Ni7Ga2O10 in P21/m; r2SCAN+U; E_form -1.47 eV/atom
cadmium metaarsenate (CdAs2O6) in P-31m; HSE06 with spin-orbit coupling where it matters, over all directions; effective mass of electrons 0.30 m0
titanium trialuminide (TiAl3) in I4/mmm, (116)-oriented surface; DFT-r2SCAN; γ_surf 1.67 J/m²
Co3Ni in P4/nmm; DFT-r2SCAN; net magnetization 1.57 Bohr magnetons per atom
Rb2GdLuO4 in P2/m; r2SCAN+rVV10; shear modulus G 54 GPa; Young's modulus (Y) 136 GPa
BiTi8O7 in Cmmm; DFT-r2SCAN; E_form -2.46 eV/atom
BiCu2O4 in I41/a; DFT-PBEsol; E_form -0.86 eV/atom
CdTa27WSi8N40 in P3m1; DFT-r2SCAN; net magnetization 0.00 Bohr magnetons per atom
Sc9Pt10 in I4/m; DFT-r2SCAN; E_form -1.24 eV/atom
LaPd2Ga2 in I4/mmm, (103) surface; the study of adsorption in HSE06 (starting from r2SCAN's structures); HSE06 adsorption energy of H -0.61 eV; HSE06 adsorption energy of CO -0.94 eV; HSE06 adsorption energy difference E_ads(H) − E_ads(CO) 0.34 eV
Gd2V2O2Se3 in R-3m; DFT-r2SCAN; largest atom-resolved magnetic moment 6.86 μ_B; saturation magnetization 0.00 T; FM stabilisation energy against the most favourable competing order -47 meV per magnetic atom
ZnInSbTe(100) in Pmn21; r2SCAN+rVV10; γ_surf 0.49 J/m²
wurtz-stannite Ag2CdSiS4; DFT-HSE06; V/N 22.5 Å³ per atom
Zr8Pb5C6 in P2/m, He interstitial (He_i); DFT-r2SCAN (remark: in a cell of 38 atoms); E_b of one added He atom -0.23 eV; excess volume of the cell with one added He atom over the pristine cell 2.6 Å^3
Sr4Mg2RuO4 in I4/mmm; r2SCAN+rVV10; calculated band gap E_g 0.07 eV
AgAlP2S6 in C2; r2SCAN+rVV10; sliding energy barrier 1.25 meV Å⁻²